Calculations on AgTe3 (Im-3m) with r2SCAN+rVV10 yield a calculated bandgap energy of 0.00 eV. Experimentally, AgTe3 (phase not stated) has a band gap of 0 eV (a metal, no gap). Calculations on Hg$_2$ZnTe$_2$Se (Imm2) with HSE06 with spin-orbit coupling yield a bandgap calculated using HSE06 with SOC of 0.17 eV, a VBM spin splitting (HSE06) of 4 meV, a HSE06 linear spin-splitting constant α$_{VBM}$ of 0.97 eV Å, a Rashba contribution to the spin texture at the valence band edge (HSE06) of 86 %, a fraction of the valence-band-edge spin texture along a single axis (HSE06) of 85 % and a HSE06 overall share of valence-band-edge spins along a single axis of 79 %. With HSE06, we obtain for CuIn$_4$Se$_6$ (P1) (temperature: 300) a lattice part of the thermal conductivity parallel to c at 300 K (Boltzmann transport theory, HSE06 hybrid DFT) of 0.65 W/m·K. Calculations on MnOsAl$_4$ (P4/mmm) with r2SCAN yield a magnetic moment per atom of 0.00 μB per atom. With HSE06, we obtain for KBeAs (P6$_3$/mmc) a calculated bandgap energy of 1.71 eV. With r2SCAN+rVV10, we obtain for GaAlGeSiAs$_2$ (P6$_3$mc) an energy relative to competing phases of 37 meV atom⁻¹. With r2SCAN, we obtain for the (103) alpha-MoSi$_2$ surface (I4/mmm) a WF of 4.59 eV. Measurements on MoSi2 (I4/mmm) find a work function of 4.73 eV. Calculations on LiMg2Be8AlN8 (C2/m) with r2SCAN with the gap of HSE06, with independent particles yield a maximum principal long-wavelength index of refraction of 2.11 and a single-oscillator energy E$_0$ of 10.5 eV. With r2SCAN, we obtain for In2GeTe (I-42d) a calculated bandgap energy of 0.18 eV. With r2SCAN+rVV10, we obtain for Au$_2$SbAsTe$_2$ (Cc) (temperature: 300) a lattice contribution to the thermal conductivity at 300 K, maximized over direction (Boltzmann equation, r2SCAN functional) of 3.37 W/m·K, a mean κ$_{lat}$ at 300 K with no phonon–isotope scattering (r2SCAN phonon BTE) of 2.53 W/m·K, a four-phonon scattering rate of heat-carrying phonons normalized to their total rate at 300 K (Boltzmann equation, r2SCAN functional) of 8.9 %, a κ-weighted median phonon MFP (r2SCAN, BTE, 300 K) of 43.8 nm, an aa component of the lattice thermal conductivity tensor at 300 K (BTE with r2SCAN force constants) of 3.07 W/m·K and a lattice contribution to the thermal conductivity along b at 300 K (Boltzmann transport, r2SCAN meta-GGA) of 1.37 W/m·K. Calculations on BeV$_2$O$_4$ (P2$_1$/c) with r2SCAN+U yield a formation enthalpy of -2.66 eV/atom. With PBEsol, of the electrons alone, at long wavelengths, we obtain for tetragonal beta-Bi$_2$O$_3$ a refractive index n of 2.592 and a linear birefringence of 0.051. In the lab, Bi2O3 (P21/c) shows a refractive index of 2.45 (at 589 nm). With HSE06, we obtain for WAl$_2$C$_2$ (P6$_3$/mmc) a calculated bandgap energy of 0.00 eV. Calculations on the (010) Hg$_2$MoO$_4$ surface (Pc) with r2SCAN yield an ionisation energy of 6.60 eV. With r2SCAN, we obtain for Ba$_2$TiO$_4$ (Pnma) a magnetic moment per atom of 0.00 μB per atom. Calculations on AgHg$_3$Ti$_3$NbO$_{12}$ (R$\bar{3}$) with HSE06 yield a calculated bandgap energy of 3.35 eV. Calculations on Cu$_4$CdZnO$_8$ (F$\bar{4}$3m) with r2SCAN yield a modulus of rigidity of 51 GPa and an elastic modulus of 140 GPa. With r2SCAN+rVV10, we obtain for Ba$_2$Ge$_2$Te$_5$ (Pna2$_1$) a formation enthalpy of -1.03 eV/atom. Calculations on BeCdGe2As4 (I-4) with Boltzmann equation in r2SCAN yield an off-diagonal share of κ$_{lat}$ at 300 K with the r2SCAN meta-GGA of 0.00 %, a r2SCAN Boltzmann-transport lattice thermal conductivity anisotropy (highest/lowest direction) at 300 K of 1.26, a 300 K lattice thermal conductivity (LTC) in the lowest-κ direction from r2SCAN Boltzmann transport calculations of 12.00 W/m·K, a mean phonon Γ/ω (r2SCAN, 300 K) of 0.6 % and a directionally averaged lattice thermal conductivity κ$_L$ at 300 K from the r2SCAN phonon BTE of 14.09 W/m·K. Calculations on LaNiGa$_2$ (Cmcm) with r2SCAN yield an electrical resistivity of a square nanowire 8 nm wide at 300 K (r2SCAN) of 52.8 μΩ cm. Calculations on InGaTe2 (Pm) with r2SCAN+rVV10 yield a lattice contribution to the thermal conductivity at 300 K, maximized over direction (Boltzmann equation, r2SCAN functional) of 9.59 W/m·K. With r2SCAN, we obtain for MgAu2O4 (I41/a) an average volume per atom of 11.8 Å³/atom. With r2SCAN, we obtain for ScMoC2 (R-3m) a modulus of rigidity of 149 GPa and an elastic modulus of 373 GPa. Calculations on stannite-type Cu$_2$CdSiTe$_4$ (temperature: 300) with r2SCAN yield a κ$_L$,c(300 K) from DFT (r2SCAN) + phonon BTE of 4.27 W/m·K.